DFT results

BF3(s), molecular crystal, space group P-1, 8 formula units per primitive cell
functional: rev-vdW-DF2
mean B–F bond distance: 1.329 Å
shortest intermolecular d(F···B): 2.61 Å
smallest intermolecular B–B separation: 3.65 Å
smallest intermolecular F–F separation: 2.85 Å